Computed values

We ran PBEsol on tetragonal YTi₂Al₄ [I4/mmm, no. 139] and found that its lowest zone-centre optic mode frequency (negative when imaginary) is 133.5 1/cm.